Q: What does PBEsol give for Y$_3$PtZn$_2$ [P$\bar{3}$m1]?
A: The min. optical phonon freq. at Γ (imag. as negative) is 51.98 cm-1, the basal-plane resistivity due to electron-phonon scattering at room temperature is 41.88 μΩ cm, the phonon-induced electrical resistivity in the c direction at room temperature is 58.78 μΩ cm, the electron-phonon mass enhancement parameter λ is 0.472 and the average distance an electron travels between collisions at room temperature is 4.089 nm.